A Mo atom (bonded to 4 N, and to N of the surface) of intact adsorbed Mo(NMe2)4 on amorphous Si3N4 with 4.3 NH2 and 4.3 NH per nm² (coverage 0.86 per nm²) was studied in r2SCAN ΔSCF on r2SCAN+rVV10 geometries (remark: its lab check passed, but had no case like this; one small patch, and a learned potential made the glass; the surface is metastable, as it has a lower form; partly dissociated, with a bond stretched by over 18%; its calibration, in a metal, may not carry over; a bond of the surface opens; less sure for a transition metal in a compound), where its BE(Mo 3d5/2) relative to E_vac of the surface prior to adsorption (single-line experimental calibration) equals 233.55 eV.
An Ag interstitial in tetragonal GeSi3 [#115] (an ordered alloy) was studied in r2SCAN with HSE06 band edges + a hydrogenic model with r2SCAN's band mass (remark: a lower state may be missing; less sure for a partly filled d or f shell; this method missed its lab check), where its (1+/0) level relative to the valence band maximum equals 0.90 eV and its (1+/0) level's depth below the conduction band minimum equals 0.03 eV.
The ligand transfer F* + Si(CH3)4 → CH3* + SiF(CH3)3, which hands CH3 to a top Al atom (originally bonded to 5 F) on five-coordinate site of α-AlF3(01-12) (1.92 nm² cell) was studied in ωB97M-V//r2SCAN+rVV10 (remark: not checked against measurements), where its reactant adsorption energy before reaction (negative means binding) equals -0.89 eV, its E_rxn, isolated reactants to isolated products equals 1.15 eV, its reaction energy before product desorption, relative to the separated reactants equals -0.63 eV and its E_des(product) equals 1.78 eV.
Within RPBE + dilute-defect thermodynamics, cubic CoSi [#198] (0.2 at.% excess Si) (remark: the same calculation in r2SCAN missed its lab check on diffusion in compounds; a lower path may exist) is found to have a Q_eff for diffusion via divacancies at 300 °C, E_f + Em of 3.71 eV.
The reaction O-In(NMe2)2* + H2O → O-In(NMe2)(OH)* + HNMe2 (co-reactant's ligand exchange; following O-H* + In(NMe2)3 → O-In(NMe2)2* + HNMe2; the grafted In is bonded to one O and one OH of the surface) on non-crystalline InGaZnO4 with 6.9 surface OH per nm² (1.16 nm² cell) was studied in r2SCAN+rVV10 (remark: one patch of a glass that a learned potential made), where its difference in zero-point energy between the transition state and the adsorbed state equals -0.12 eV, its zero-point vibrational contribution to the energy of the activated complex, relative to the separated reactants equals -0.03 eV, its change in the pre-reaction adsorption energy on including ZPE equals 0.09 eV and its change in zero-point energy from the separated reactants to the separated products equals 0.07 eV.
Within ωB97M-V/C-PCM//B3LYP-D4 with no outer waters, the aqueous equilibrium [Zr(OH)2(H2O)6]²⁺ + C2H2O4 ⇌ [Zr(C2O4)(H2O)6]²⁺ + 2 H2O (ligand, in any protonation state: oxalate) (remark: not checked against measurements, and ωB97M-V/SMD's mean absolute error on binding constants is 8.1 log units) is found to have a decimal logarithm of the equilibrium constant K at 25 °C of 5.6.
the acid dissociation [Al(H3SiO4)(H2O)5]²⁺ ⇌ [Al(H3SiO4)(OH)(H2O)4]⁺ + H⁺ in water (ligand, in any protonation state: silicate) was studied in ωB97M-V/C-PCM//B3LYP-D4 with no outer waters and a literature proton hydration energy (remark: the same calculation in ωB97M-V/SMD missed its lab check), where its ionisation constant pKa at 25 °C equals -4.9.
Within r2SCAN, polar Pca2₁ Hf0.5Zr0.5O2 containing Gd on 6.25% of cation sites together with compensating O-site vacancies on 1.56% of O sites ((111) film at -2% biaxial strain, one quasi-random Hf15Zr15Gd2O63 cell, single domain, axis 1 the long one and 3 along the polarization as counted from fluorite) (remark: not checked against measurements) is found to have an e33 of -1.63 C/m2, an e31 of -1.07 C/m2, an e32 of -1.65 C/m2, an e15 of -0.15 C/m2 and an e24 of 0.74 C/m2.
the gas-phase dissociation ZrF⁻ → Zr + F⁻ was studied in ωB97M-V//ωB97X-D3(BJ) (remark: not checked against measurements; an atom's spin-orbit lowering may be too small), where its fragmentation energy at 0 K equals 3.81 eV.
Within HSE06, a Pd interstitial in tetragonal HfO2 (remark: this charge state isn't settled) is found to have a shortest Pd–O bond length, q = +4 of 1.95 Å, a shortest Pd–O bond length, q = +2 of 1.95 Å, a shortest Pd–O bond length, q = +1 of 2.11 Å, a shortest Pd–O bond length, q = 0 of 2.13 Å and a shortest Pd–O bond length, q = -1 of 2.18 Å.
a Ga vacancy near the interface of Al2O3 on GaN(0001) (6.1 Å into the GaN from interface 1, the Ga face, (0001), of GaN against Al2O3, at a site bonded to 4 N) was studied in HISS (remark: one site in one model; not converged with the cell's size; the same calculation in HSE06 missed its lab check), where its U_eff (q = -2) equals 0.14 eV.
interstitial O in amorphous In-Ga-Zn oxide (In:Ga:Zn = 1:2:1) (at a site where it rests at charge 0 as a peroxide ion, with O bonded to Ga at 1.97 Å, Zn at 2.06 Å, and O bonded to In at 2.15 Å, In at 2.16 Å) was studied in HISS (remark: a learned potential made the glass; not checked against measurements, and a related check on crystals missed; a single hole may be bound too weakly; one site in one model), where its effective U of the defect equals -1.54 eV.
An O atom (bonded to 3 In; 2.96 Å from the defect) at an O vacancy holding two H (charge 0; as two H on metals; the missing O was bonded to 2 In, 1 Ga and 1 Zn; nearest metals Zn at 1.9 Å, In at 2.2 Å, Ga at 2.3 Å, In at 2.6 Å and Zn at 3.1 Å) in a-In–Ga–Zn–O with cation ratio In:Ga:Zn = 2:1:2 was studied in r2SCAN (remark: not checked against measurements; a learned potential made the glass; includes a lasting rearrangement of the glass; with the core hole its sign may differ), where its initial-state contribution to the O 1s binding energy shift from the average over O atoms in the defect-free film equals -0.25 eV and its O 1s BE shift (initial state only, same atom, defective minus pristine) equals 0.13 eV.
an O vacancy with added H near the interface of amorphous Al2O3 on bixbyite In2O3(001) (4.7 Å into the bixbyite In2O3 from interface 1) was studied in HSE06 (remark: one site in one model; one charge is only metastable; the passivant doesn't stay bonded at the defect; its depth differs with its charge; this method missed its lab check), where its +3/+2 transition level above the VBM of bixbyite In2O3 equals 2.83 eV.
an isolated pair of neutral He and Br atoms (lowest electronic state found, relative to the separate atoms) was studied in scalar-relativistic Hartree-Fock (remark: not checked against measurements), where its interaction energy ΔE_int at 0.07 Å equals 8452.6 eV, its interaction energy ΔE_int at 0.1 Å equals 4952.8 eV, its interaction energy ΔE_int at 0.125 Å equals 3449.1 eV, its interaction energy ΔE_int at 0.15 Å equals 2505.5 eV, its interaction energy ΔE_int at 0.2 Å equals 1432.5 eV and its interaction energy ΔE_int at 0.25 Å equals 890.9 eV.
Within RPBE//rev-vdW-DF2, the elementary step TaCl5* + SiH3* → TaCl4* + SiH3Cl* on Si-terminated TaSi2(10-12) (remark: this method puts whole depositions too far uphill) is found to have a ΔrE for separately adsorbed species of -0.02 eV.
Within r2SCAN+rVV10, the etch reaction SrF2(s) + C2H6(g) → SrF(C2H5)(g) + HF(g) of SrF2 (bulk) [Fm-3m] is found to have an energy change of the overall reaction per etched atom of 7.54 eV.
Within HISS, complex of one oxygen vacancy and 2 chlorine atoms near the a-HfO2/a-In2O3 interface (0.6 Å into the amorphous In2O3 from interface 1) (remark: one site in one model; shallow levels aren't counted; includes a wider rearrangement of the stack) is found to have a stable charge state at the VBM of amorphous In2O3 of 2 e and a stable charge state at the CBM of amorphous In2O3 of 0.00 e.
The etch step (*Si)SiF3 + HF(g) + HF(g) → *SiH + HF(g) + SiF4(g) (HF breaking the last Si-Si back bond, with a second HF as the proton's relay; once the site has reacted with 2 HF) on Si(100)-(2×1):H with one H on each dimer atom (1.18 nm² cell) was studied in ωB97M-V//r2SCAN+rVV10 (remark: not checked against measurements), where its combined adsorption energy of the two reactant molecules before reaction (negative = exothermic) equals -0.66 eV, its E_rxn, isolated reactants to isolated products equals -1.46 eV, its reaction energy before product desorption, relative to the separated reactants equals -1.95 eV and its E_des,total (both gaseous products) equals 0.49 eV.
Within r2SCAN-D4//ωB97X-D3(BJ), the gas-phase electron-impact dissociative ionization Ir(SiH3) + e⁻ → SiH3⁺ + Ir + 2e⁻ (remark: not checked against measurements) is found to have a 0 K thermochemical threshold energy of 11.48 eV.
V_O in amorphous Ga-Zn-O (Ga:Zn = 1:2 at. ratio) (mean over 7 sites with 1 Ga + 2 Zn around the O site, Fermi level at the conduction band minimum, against ½O2) was studied in HSE06 (remark: a learned potential made the glass; not checked against measurements), where its formation energy in charge state 0 equals 3.53 eV.
Within HISS + transition-state theory with a kT/h prefactor, a Si dangling bond (backed by two Si and one O) near the interface of SiO2 on Si0.75Ge0.25(001) strained to Si (0.7 Å into the Si0.75Ge0.25 from interface 2, total charge 0, reaction: Si-H + H′2 → Si-H′ + HH′) (remark: one path at one site in one model; the products have a lower arrangement; the same calculation in HSE06 missed its lab check) is found to have a log10(k_rev/s⁻¹) with zero-point energy correction at 125 °C of -5.9 and a log10(k_rev/s⁻¹) with zero-point energy correction at 400 °C of 2.0.
a free-standing ZrO2 slab (parent phase: polar orthorhombic Pca21, orientation: (010), cation layers: 8) (polar axis c, with 2 H2O taken up on each face per 27 Å² cell) was studied in r2SCAN+rVV10 (remark: not checked against measurements), where its effective coordination number (ECoN) of cation layer 1, counted from the surface (average of the two surfaces) equals 6.7, its effective coordination number (ECoN) of cation layer 2, counted from the surface (average of the two surfaces) equals 6.8, its effective coordination number (ECoN) of cation layer 3, counted from the surface (average of the two surfaces) equals 6.8 and its effective coordination number (ECoN) of cation layer 4, counted from the surface (average of the two surfaces) equals 6.8.
Within HSE06 on r2SCAN geometries, an O atom (bonded to 3 Ga; 2.67 Å from the defect) at an O vacancy holding one H (charge +1; as H on metal; the missing O was bonded to 3 Ga; nearest metals Ga at 1.7 Å, Ga at 1.9 Å, Ga at 2.5 Å, Ga at 3.1 Å and Ga at 3.5 Å) in amorphous Ga2O3 (remark: such values missed their lab check; a learned potential made the glass) is found to have a C_Q (e²qQ/h) of ¹⁷O of 4.95 MHz.
A free-standing 0.43 nm thick (10-10) film of hexagonal Co [#194] (4 atomic layers, both faces Co-terminated and cut 0.71 Å above the next layer) was studied in PBEsol (remark: not checked against measurements), where its E − E_bulk per atom at 0 K equals 0.812 eV atom⁻¹ and its excess energy per unit nominal surface area at 0 K equals 2.68 J/m2.
Within LAK on r2SCAN geometries, an O atom (bonded to 3 In and 1 Ga; to 2 In and 1 Ga without the defect; 2.70 Å from the defect) at an O vacancy (charge +2; the missing O was bonded to 3 In and 1 Ga; nearest metals In at 2.3 Å, In at 2.3 Å, Ga at 2.5 Å, In at 2.6 Å and In at 3.4 Å) in a-In–Ga–Zn–O with cation ratio In:Ga:Zn = 5:1:3 (remark: such values missed their lab check; a learned potential made the glass) is found to have a C_Q (e²qQ/h) of ¹⁷O of 3.03 MHz.
Within optB88-vdW//r2SCAN+rVV10, the reaction O-H* + MoCp2H2 → O-MoH(C5H5)2* + H2 (MoCp2H2 = bis(cyclopentadienyl)dihydridomolybdenum) at a full inhibitor layer of (dimethylamino)trimethylsilane (bound by SiMe3(NMe2) + H* → SiC3H9* + C2H7N; 2.8 per nm²) on non-crystalline SiO2 with 4.1 surface OH groups per square nanometer (1.45 nm² cell) (remark: not checked against measurements; one patch of a glass that a learned potential made; the slab has a lower form) is found to have a reaction energy from the separated reactants to the adsorbed products of 1.46 eV and a ΔE, separated reactants → separated products of 1.30 eV.
Within ωB97M-V//ωB97X-D3(BJ), the gas-phase dissociation BH(NMe2)⁺ → B(NMe2) + H⁺ (remark: not checked against measurements) is found to have a fragmentation energy at 0 K of 10.07 eV.
Within LAK + Landauer transport, S substituting for Si at the (111) twin boundary in MnP-type NiSi (0.88 solute atoms per nm²) (remark: the same calculation in r2SCAN missed its lab check on pure metals' clean boundaries; may not be converged) is found to have an added area-specific resistance vs. the undoped boundary of 0 fΩ m², a RA of 1.62 fΩ m², a ⟨R⟩, average electron reflection probability of 49.6 % and a Landauer conductance per unit area of 0.3059 ×10¹⁵ S/m².
Within HSE06 on r2SCAN geometries, a Zn atom (bonded to 4 O at 1.92 to 2.03 Å) in a-In–Ga–Zn–O with cation ratio In:Ga:Zn = 1:1:2 (defect-free, quenched sample 4) (remark: such values missed their lab check; a learned potential made the glass) is found to have a ⁶⁷Zn NMR quadrupolar coupling parameter C_Q of 18.0 MHz.
Within r2SCAN-D4//ωB97X-D3(BJ), the gas-phase ion-pair dissociation e⁻ + AlCl2(OSiH3) → AlCl(OSiH3)⁺ + Cl⁻ + e⁻ (remark: not checked against measurements) is found to have a 0 K thermochemical threshold energy of 8.95 eV.
A C atom (bonded to H and 2 C; C-C 1.35 to 1.49 Å; one of 2 alike) of gaseous cyclopentadiene (CpH) (isolated molecule) was studied in HSE06 ΔSCF on r2SCAN+rVV10 geometries, where its C 1s XPS binding energy on the vacuum scale with single-line experimental calibration equals 290.07 eV and its C 1s core-level shift with respect to C bound to 4 H atoms in gaseous CH4 equals -0.77 eV.